Calculated properties

BiCuS (P1, No. 1), (010) facet
functional: r²SCAN
surface energy σ: 0.27 J m⁻²

GaP
functional: DD-r2SCANH with spin-orbit coupling
computed band gap: 2.33 eV
experimental value: band gap = 2.24 eV (p-type)

In3Al5O12 (Ia-3d, No. 230)
functional: HSE06+D3
ΔH_f: -2.60 eV per atom

Ra7CaMn4Fe4O24 (R3m)
functional: r²SCAN
cell volume per atom: 13.1 Å3/atom

ZnCN2 (I-42d, No. 122)
functional: HSE
computed E_g (direct): 5.30 eV

rock-salt MgS
functional: G0W0@r2SCAN
computed G0W0+SOC direct band gap: 5.69 eV
computed difference between the direct and fundamental band gaps (G0W0+SOC): 0.92 eV

xenotime-type DyAsO4, (100) facet
functional: r²SCAN
surface energy σ: 0.73 J m⁻²

GaTaO4 (Pnc2, No. 30), Pt_Ga center
functional: r2SCAN, against HSE06's band edges
depth of the donor charge transition level from the CBM: 1.76 eV
energy of the defect's acceptor level (E_VBM = 0): 3.77 eV
deepest defect energy level (above the VBM or below the CBM, whichever is closer): 1.76 eV